formula; space group; functional; result
Hf2ZrNbN; P4/mmm; DFT-r2SCAN; "states at Fermi level with spin-orbit coupling 0.54 per eV per atom; cohesive energy with spin-orbit coupling 6.52 eV/atom"
Sc2TeS2; Immm; r2SCAN+rVV10; "calculated least direct gap 1.53 eV; calculated band gap with spin-orbit coupling 0.96 eV"
MnPd4Au4; I4/mmm; DFT-r2SCAN; "electrons per atom (filled shells, Mn 3d) 5.4; band centre from the Fermi level (filled shells, Mn 3d) -3.13 eV; electrons per atom (filled shells, Pd 4d) 9.4; band centre from the Fermi level (filled shells, Pd 4d) -2.33 eV; electrons per atom (filled shells, Au 5d) 9.7; band centre from the Fermi level (filled shells, Au 5d) -4.28 eV"
Bi2In4S9; P-3c1; DFT-r2SCAN; "electron mass (in the ab plane) 0.56 m_e; electron mass (along c) 1.8 m_e"